Crystal; Symmetry; Case; Method; Result; expt.
Rb3K2LiBi2; R-3m; -; DFT (PBEsol); incompressibility 12 GPa; -
Nb3B2 (niobium boride); P4/mbm; (001) in-plane biaxial strain of +1.2%; BEEF-vdW; calculated bandgap 0.0 eV; unstrained Nb3B2 (P4/mbm): band gap 0 eV (metallic, no gap)
palladium diselenide (PdSe2); Pa-3; -; r2SCAN+D3(BJ); incompressibility 97 GPa; -
Ag2MoTe4; I-42m; -; r2SCAN+rVV10; "reciprocal of the direction-averaged inverse hole effective mass 0.485 mₑ; Voigt–Reuss–Hill shear modulus 13.74 GPa; E_VRH 34.50 GPa; single-crystal elastic constant C11 57.97 GPa; single-crystal elastic constant C12 11.42 GPa"; -